Computed values

We ran HSEsol on a (100) slab of MgLaY in I4mm (9.4 Å thick) and found that its N(E) within ~0.2 eV of EF is 0.704 states/eV per atom.

We ran BEEF-vdW on a (001) slab of YScSn in P4/nmm (8.1 Å thick) and found that its N(E) within ~0.2 eV of EF is 0.522 states/eV per atom.

When a (001) slab of Ta2Pt4Ni3 in C2/m (22.6 Å thick) is calculated with HSE, the N(E) within ~0.2 eV of EF is 0.456 states/eV per atom.

When a (100) film of RuCuAl4 (about 12 Å thick) is calculated with GGA-PBEsol (remark: doubtful), the N(E) within ~0.2 eV of EF is 0.406 states/eV per atom.

We ran GGA-PBEsol on the (001) surface of Rh8Sn in I4/mmm (7.7 Å film) and found that its N(E) within ~0.2 eV of EF is 1.757 states/eV per atom.

When CsCl-type TmAu in Pm-3m is calculated with r²SCAN, the N(E) within ~0.2 eV of EF is 3.940 states/eV per atom, the average Fermi velocity is 1.132 10⁵ m/s, the spin polarisation near the Fermi level is -86.09 % and the largest single-site spin moment (m_max) is 1.499 Bohr magnetons.

We ran GGA-PBEsol on GdRu2B2 in Fddd and found that its N(E) within ~0.2 eV of EF is 0.386 states/eV per atom, its spin polarisation near the Fermi level is 7.51 % and its largest single-site spin moment (m_max) is 6.946 Bohr magnetons.

When a (101) slab of Sc2Cu2In in P4/mbm (12.3 Å thick) is calculated with r2SCAN+SOC, the N(E) within ~0.2 eV of EF is 0.744 states/eV per atom.